First-principles data

Task: estimate the r2SCAN+rVV10 result for Cl8Cs2Sr3 (space group C2/m, no. 12).
Answer: electron effective mass m* 0.50 m₀

Task: estimate the HSE06 + SOC result for PbSe (lead selenide) (space group P63mc, no. 186).
Answer: electron effective mass m* 0.18 m₀
When PbSe (NaCl type, Fm-3m) is measured, the electron mass is 0.3 m_e (300 K, density-of-states).

Task: estimate the r2SCAN+U result for As3GdMn3Na3O15 (space group P63/m, no. 176).
Answer: electron effective mass m* 2.80 m₀

Q: What does r2SCAN meta-GGA give for In5La3O12 (space group Ia-3d, no. 230)?
A: The electron effective mass m* is 0.34 m₀.

Q: What does r2SCAN+rVV10 give for HgSe (mercury selenide) (space group Pnma, no. 62)?
A: The electron effective mass m* is 0.15 m₀.
Measurements on HgSe (zinc blende, F-43m) find an electron mass of 0.03 m_e.

Task: estimate the r2SCAN+U result for FO5Ti3 (space group P-1, no. 2).
Answer: electron effective mass m* 2.90 m₀

Task: estimate the r2SCAN meta-GGA result for Eu2IrH5 (space group I4mm).
Answer: electron effective mass m* 1.00 m₀

Q: What does r2SCAN+rVV10 give for AuK5O2Po (space group P4/mmm, no. 123)?
A: The electron effective mass m* is 0.94 m₀.